[DFT (PBEsol)] TaNbMo2 [P4/mmm]: density = 11.86 g/cm³, mean distance to the nearest neighbour = 2.766 Å, lattice constant a = 3.195 Å, lattice constant c = 6.387 Å, mean distance from the Mo site to its 13 nearest neighbours = 2.931 Å
[r2SCAN meta-GGA] hexagonal HfNbN2 [P-6m2, hexagonal], lattice fixed to that of HfWN2 (remark: doubtful): resistivity from phonons at 300 K (in the basal plane) = 29.53 μΩ cm, electrons' mean free path at 300 K = 4.189 nm